ωB97M-V/SMD//B3LYP-D4 with no outer waters gives aqueous [MnF(OH)(H2O)4]⁺ (octahedral, quintet) a partial charge on Mn from IAO population analysis of 1.72 e, a net charge on the F ligand from IAO population analysis of -0.69 e, an IAO group charge averaged over the water ligands of 0.12 e, a hydroxide ligand IAO charge of -0.52 e, an intrinsic atomic orbital (IAO) charge of the most positive hydrogen of 0.440 e and a spin density condensed to the manganese atom of 3.84. ωB97M-V/SMD//B3LYP-D4 with no outer waters gives aqueous [MnO3(OH)] (tetrahedral, singlet) a partial charge on Mn from IAO population analysis of 1.54 e, a mean IAO partial charge per oxo oxygen of -0.42 e, a hydroxide ligand IAO charge of -0.27 e and an intrinsic atomic orbital (IAO) charge of the most positive hydrogen of 0.440 e. ωB97M-V/SMD//B3LYP-D4 with no outer waters predicts that aqueous [MnF5]²⁻ (square pyramidal, quintet) has a partial charge on Mn from IAO population analysis of 1.77 e, a mean q$_{IAO}$ per F ligand of -0.75 e and a spin density condensed to the manganese atom of 3.77. ωB97M-V/SMD//B3LYP-D4 with no outer waters gives [Mn(HO$_{2}$)(H$_{2}$O)$_{5}$]⁺ in aqueous solution (octahedral, sextet, ligand bound by 1 O, protonated at O; ligand, in any protonation state: peroxide) a partial charge on Mn from IAO population analysis of 1.45 e, a Σq_IAO over the HO$_{2}$ ligand of -0.77 e, an IAO group charge averaged over the water ligands of 0.07 e, an intrinsic atomic orbital (IAO) charge of the most positive hydrogen of 0.433 e and a spin density condensed to the manganese atom of 4.79. ωB97M-V/SMD//B3LYP-D4 with no outer waters predicts that [Mn(HO$_{2}$)(H$_{2}$O)$_{5}$]²⁺(aq) (octahedral, quintet, ligand bound by 1 O, protonated at O; ligand, in any protonation state: peroxide) (remark: spin-contaminated) has a partial charge on Mn from IAO population analysis of 1.67 e, a Σq_IAO over the HO$_{2}$ ligand of -0.31 e, an IAO group charge averaged over the water ligands of 0.13 e, an intrinsic atomic orbital (IAO) charge of the most positive hydrogen of 0.450 e and a spin density condensed to the manganese atom of 4.14. ωB97M-V/SMD//B3LYP-D4 with no outer waters predicts that the monoanion [MnCl$_{4}$(H$_{2}$O)$_{2}$]⁻ in water solution (octahedral, S = 2) has a partial charge on Mn from IAO population analysis of 1.43 e, a mean q$_{IAO}$ per Cl ligand of -0.64 e, an IAO group charge averaged over the water ligands of 0.06 e, an intrinsic atomic orbital (IAO) charge of the most positive hydrogen of 0.423 e and a spin density condensed to the manganese atom of 4.07.